| Crystal | System | Method | Remark | Activation barrier from the separately adsorbed reactants [eV] |
|---|---|---|---|---|
| the reaction Ir(MeCp)(cod)* + O* → Ir(cyclo[CCH2CH2CHCHCH2CH2CH])(MeCp)* + OH* on Ir(211) precovered with 7.7 O per nm² | 1.82 nm² cell, cod: 1,5-cyclooctadiene | RPBE//rev-vdW-DF2 | an adsorbed state may be short-lived | 1.53 |